With r2SCAN+rVV10, we obtain for a free-standing (001) slab of monoclinic (P21/c) ZrO2 with 6 cation layers (bare 2×1 supercell of 54 Å² with 1 Ca substituting for Zr and 1 O vacancy, dopants in cation layer 2 from the surface) (remark: not checked against measurements; includes a move of the O vacancy to the surface) a dopant-induced mean bond-vector change of cation layer 1 (layers counted from the face near the dopants) of 0.43 Å, a dopant-induced mean bond-vector change of cation layer 2 (layers counted from the face near the dopants) of 0.33 Å, a dopant-induced mean bond-vector change of cation layer 3 (layers counted from the face near the dopants) of 0.06 Å, a dopant-induced mean bond-vector change of cation layer 4 (layers counted from the face near the dopants) of 0.02 Å, a dopant-induced mean bond-vector change of cation layer 5 (layers counted from the face near the dopants) of 0.01 Å and a dopant-induced mean bond-vector change of cation layer 6 (layers counted from the face near the dopants) of 0.01 Å.
Calculations on an antipolar Pbca HfO2 (001) slab in vacuum (6 cation layers) (Miller indices based on a 10.0 × 5.2 × 5.0 Å unit cell, unpassivated, 2 La_Hf + 1 V_O per 52 Å² cell, La in the first subsurface cation layer) with r2SCAN+rVV10 (remark: not checked against measurements; includes a lasting rearrangement of the host) yield a dopant-induced mean bond-vector change of cation layer 1 (layers counted from the face near the dopants) of 1.04 Å, a dopant-induced mean bond-vector change of cation layer 2 (layers counted from the face near the dopants) of 0.70 Å, a dopant-induced mean bond-vector change of cation layer 3 (layers counted from the face near the dopants) of 0.28 Å, a dopant-induced mean bond-vector change of cation layer 4 (layers counted from the face near the dopants) of 0.07 Å, a dopant-induced mean bond-vector change of cation layer 5 (layers counted from the face near the dopants) of 0.04 Å and a dopant-induced mean bond-vector change of cation layer 6 (layers counted from the face near the dopants) of 0.03 Å.
With r2SCAN+rVV10, we obtain for an unsupported (111) nanosheet comprising 6 cationic layers of orthorhombic Pca21-Hf0.5Zr0.5O2 (polar axis c, Hf and Zr in alternate planes, with 1 × (OH⁻ added on the positive face and H⁺ added on the negative face), doped with 1 Sr for Hf and 1 O vacancy per 45 Å² cell, dopants in the middle layers) (remark: not checked against measurements; the doped film is only metastable) a mean doping-induced bond-vector change in cation layer 1 from the positive polar face of 0.02 Å, a mean doping-induced bond-vector change in cation layer 2 from the positive polar face of 0.03 Å, a mean doping-induced bond-vector change in cation layer 3 from the positive polar face of 0.13 Å, a mean doping-induced bond-vector change in cation layer 4 from the positive polar face of 0.64 Å, a mean doping-induced bond-vector change in cation layer 5 from the positive polar face of 0.52 Å and a mean doping-induced bond-vector change in cation layer 6 from the positive polar face of 0.41 Å.
Calculations on a free-standing (111) slab of monoclinic (P21/c) ZrO2 with 6 cation layers (bare, doped with 2 N for O and 1 O vacancy per 49 Å² cell, dopants in the outermost cation layer) with r2SCAN+rVV10 (remark: not checked against measurements) yield a dopant-induced mean bond-vector change of cation layer 1 (layers counted from the face near the dopants) of 0.41 Å, a dopant-induced mean bond-vector change of cation layer 2 (layers counted from the face near the dopants) of 0.11 Å, a dopant-induced mean bond-vector change of cation layer 3 (layers counted from the face near the dopants) of 0.03 Å, a dopant-induced mean bond-vector change of cation layer 4 (layers counted from the face near the dopants) of 0.01 Å, a dopant-induced mean bond-vector change of cation layer 5 (layers counted from the face near the dopants) of 0.01 Å and a dopant-induced mean bond-vector change of cation layer 6 (layers counted from the face near the dopants) of 0.00 Å.
Calculations on a free-standing (111) film of 6 cation layers cut from monoclinic (P21/c) Hf0.5Zr0.5O2 (Hf and Zr in alternate planes, bare, doped with 1 Ti for Hf per 49 Å² cell, dopants in the second cation layer) with r2SCAN+rVV10 (remark: not checked against measurements) yield a dopant-induced mean bond-vector change of cation layer 1 (layers counted from the face near the dopants) of 0.06 Å, a dopant-induced mean bond-vector change of cation layer 2 (layers counted from the face near the dopants) of 0.09 Å, a dopant-induced mean bond-vector change of cation layer 3 (layers counted from the face near the dopants) of 0.04 Å, a dopant-induced mean bond-vector change of cation layer 4 (layers counted from the face near the dopants) of 0.01 Å, a dopant-induced mean bond-vector change of cation layer 5 (layers counted from the face near the dopants) of 0.00 Å and a dopant-induced mean bond-vector change of cation layer 6 (layers counted from the face near the dopants) of 0.00 Å.
Calculations on a freestanding HfO2 membrane with (101) faces and 6 cation layers, derived from the tetragonal P42/nmc polymorph ((hkl) on the 3.6 × 3.6 × 5.2 Å cell, no adsorbates, 1 Ti replacing Hf per 45 Å² in-plane cell, dopants in the mid-film layers) with r2SCAN+rVV10 (remark: not checked against measurements) yield an average bond-vector change from doping in the 1-from-surface cation layer, both-face mean of 0.06 Å, an average bond-vector change from doping in the 2-from-surface cation layer, both-face mean of 0.09 Å and an average bond-vector change from doping in the 3-from-surface cation layer, both-face mean of 0.14 Å.